Calculated properties

Calculations on the Cl–Pb pair (neutral atoms, isolated) (most stable electronic state found within the spin-unrestricted approach) with scalar-relativistic r2SCAN yield a S² expectation value at an internuclear distance of 0.7 Å of 0.76, a S² expectation value at an internuclear distance of 0.8 Å of 0.76, a S² expectation value at an internuclear distance of 0.9 Å of 0.76, a S² expectation value at an internuclear distance of 1 Å of 0.76, a S² expectation value at an internuclear distance of 1.1 Å of 0.76 and a S² expectation value at an internuclear distance of 1.2 Å of 0.76.

With r2SCAN, we obtain for an In atom (bonded to 5 O; to 6 O without the defect; 2.58 Å from the defect) at interstitial H (charge -1; as a hydroxyl; nearest metals Zn at 2.3 Å, In at 2.6 Å, Zn at 2.9 Å, In at 2.9 Å and Ga at 2.9 Å) in underdense amorphous InGaZnO4 of density 5.53 g/cm³ (remark: such values missed their lab check, which had only other elements; a learned potential made the glass; metals trap two of the electrons, and in HSE06 such forms are almost never as stable as charge +1) a nuclear quadrupole interaction constant C_Q(¹¹⁵In) of 141 MHz and an electric-field-gradient (EFG) asymmetry η of 0.84.

Calculations on the etch step *TiCl + *Cl → TiCl2(g) (the Ti is an adatom, and takes Cl from the terrace) on Ti(0001) bearing 3.4 terrace Cl per nm² (1.19 nm² surface cell) with r2SCAN+rVV10 (remark: not checked against measurements; r2SCAN+rVV10's magnetism here may be an artefact) yield a reaction energy with the adsorbed products as the final state of 0.00 eV and a ΔE_r to the lowest-energy adsorbed product found of -0.15 eV.

With r2SCAN on HSE06 geometries, we obtain for the H_{i}–V_{N} complex in w-aluminium nitride (charge -1, spin 1/2, about C1 symmetry, nucleus: N with 4 Al at 1.85 to 1.94 Å, 4.85 Å from the atom with the most spin) a ¹⁴N quadrupole coupling constant e²qQ/h of -0.32 MHz and a net spin within the atom's Voronoi cell of 0.039 electrons.

With r2SCAN-D4/SMD//B3LYP-D4, we obtain for Si–Si bond breaking by F⁻ attack on SiH2(OH)-SiH(SiH3)2 in water (cluster model for Si) (3 additional explicit water molecules, 1 M etchant, associative mechanism) (remark: this method missed its lab check; in ωB97M-V/SMD it lies below a neighboring minimum, so is no barrier from that side) a G_rel of the second TS (Si–Si bond rupture, 25 °C, zero at the isolated reactants) of 31.8 kJ mol⁻¹.

With PBE0-D3(BJ)//ωB97X-D3(BJ), we obtain for the gas-phase dissociative ionization e⁻ + AlH(NEtMe2) → Al(NEtMe2)⁺ + H + 2 e⁻ (remark: not checked against measurements) an E_th (thermochemical, 0 K) of 7.60 eV.

Calculations on the gas-phase dissociation Rh(Me-amd)(C2H4) → Rh(C2H4) + Me-amd (Me-amd: N,N'-dimethylacetamidinato) with B2GP-PLYP-D3(BJ)//ωB97X-D3(BJ) (remark: not checked against measurements) yield a bond cleavage energy at 0 K of 3.36 eV.

Calculations on a Ga atom (bonded to 4 O; 3.80 Å from the defect) at interstitial H (charge +1; as a hydroxyl; nearest metals Ga at 2.5 Å, Zn at 2.6 Å, In at 2.7 Å, Zn at 2.8 Å and In at 3.0 Å) in amorphous mixed oxide of indium, gallium and zinc in the atomic proportions 2:1:1 with r2SCAN (remark: not checked against measurements; a learned potential made the glass; includes a lasting rearrangement of the glass; without the cell's charged background, about 0.2 eV higher per unit of positive charge; with the core hole its sign may differ) yield an initial-state Ga 1s core-level binding energy shift relative to the Ga average in the defect-free film of -0.20 eV and an initial-state Ga 1s core-level shift (CLS) from the same atom's binding energy in the pristine structure of 0.05 eV.